## hydroxylated α-Al2O3(0001), with 15.3 bridging OH per nm², I atom (bonded to Si; accepting 2 H bonds from O; one of 2 alike) of intact adsorbed SiH2I2, coverage 0.73 per nm²
r2SCAN ΔSCF on r2SCAN+rVV10 geometries results
remark: its lab check passed, but had no case like this
binding energy Eb of the iodine 3d5/2 level with respect to the vacuum level of the surface without adsorbates (calibrated to one measured line): 623.28 eV

## Ru(0001), with a quarter layer of O in hcp hollows (2×2), I atom (bonded to 3 Ru of the surface) of reacted SiH2I2 (split into HISi (on O and Ru), H (on Ru) and I (on Ru)), coverage 0.99 per nm²
PBEsol ΔSCF on r2SCAN+rVV10 geometries results
remark: its lab check passed, but had no case like this; other products may be lower
binding energy Eb of the iodine 3d5/2 level with respect to the Fermi energy after calibration to one experimental line: 619.78 eV